First-principles data

With DFT (r2SCAN), we obtain for B₂Ba₂O₆Sr [R3̄m, No. 166] a lattice constant a of 5.513 Å and a lattice constant c of 18.83 Å. Calculations on a neutral La vacancy in LaTa2Ru3 [P4/mmm] (24-atom cell, from the pure elements) with PET-OMAD-S (machine-learned potential) yield a formation energy of 2.4 eV. With DFT (r2SCAN), we obtain for a neutral S vacancy (site 3 of 3) in BaCu2GeS3Se [P1] (32-atom cell) a mean outward shift of the defect site's first shell of neighbours of 0.289 Å and a largest shift of a host atom of 1.060 Å. Calculations on substitutional Zn on the Pt site (next to 4 Pt and 8 Ti) in Pt₃Ti₅ [Cmmm, No. 65] (1 out of 12) with DFT-PBEsol yield a density of states within about 0.4 eV of the Fermi level of 1.223 states/eV per atom.